DFT results

At the r²SCAN+SOC level, RbAlS<sub>2</sub> [Ama2] (remark: doubtful) shows a reciprocal of the direction-averaged inverse hole effective mass of 2.492 mₑ. At the mBEEF level, the (0 1 0) facet of Ba<sub>4</sub>SbBr<sub>5</sub> [C2/m] (film thickness 9.8 Å) shows an electron affinity of 2.50 eV. At the BEEF-vdW level, BaSrRu2Ir2O12 [C2] (remark: doubtful: it includes the strain energy of another functional's geometry) shows a mixing energy relative to SrRuIrO<sub>6</sub> and BaRuIrO<sub>6</sub> in the P312 structure of 4.301 meV/atom. According to PBEsol+DMFT, N substituting for O (next to 4 Cu) in Ag2Cu2O3 [Fddd] (1 in 12) has a highest long-lived on-site d-electron moment in the paramagnetic (PM) phase of 0.789 μB and a highest instantaneous on-site magnetic moment of the d electrons of 0.939 μB.